{"formula": "SiBrI3 adsorbed on Si-terminated Mo3Si(110)", "xc": "RPBE//rev-vdW-DF2", "remark": "the same calculation in rev-vdW-DF2 missed its lab check", "energy of adsorption (negative = exothermic) [eV]": -0.87, "formation energy (gas-phase reference states: HBr, SiH₄, HI, H₂) [eV]": -3.26}
{"formula": "wurtzite GaN", "sg": "P63mc", "case": "interstitial Ti, charge +2, spin 1, about C3v symmetry, nucleus: Ga with 4 N at 1.94 to 1.97 Å, 4.08 Å from the atom with the most spin, mean of 3 alike", "xc": "hybrid DFT (HSE06)", "remark": "the isotropic part lacks core polarization", "⁶⁹Ga A-tensor eigenvalue of least magnitude [MHz]": -5.74, "intermediate-magnitude principal value of the ⁶⁹Ga hyperfine tensor [MHz]": -6.01, "⁶⁹Ga A-tensor eigenvalue of largest magnitude [MHz]": -7.03}
{"formula": "the gas-phase addition OsO4 + SiH4 → OsO3(SiH3)(OH)", "xc": "PW6B95-D3(BJ)//ωB97X-D3(BJ)", "remark": "not checked against measurements; a species has a lower, rearranged form", "enthalpy of reaction at 298 K [kJ/mol]": 13.5}
{"formula": "AlLi", "sg": "Fd-3m", "case": "Li–vacancy pair on the Al sublattice", "xc": "PBEsol + transition-state theory with r2SCAN vibrations", "remark": "the same calculation in r2SCAN missed its lab check on diffusion in compounds; its lowest form is Li vacancy plus 2 × Li on Al's site", "lg D of the migrating defect, D in cm² s⁻¹, 300 °C": -12.2}